revTPSS run on tetragonal In2Ag2Sn3 (I4/mmm, #139) (remark: doubtful: it includes the strain energy of another functional's geometry) finished: formation energy = -0.03 eV per atom
rev-vdW-DF2 run on monoclinic SbAs3Se2Te4 (Pm, #6) finished: formation energy = -0.09 eV per atom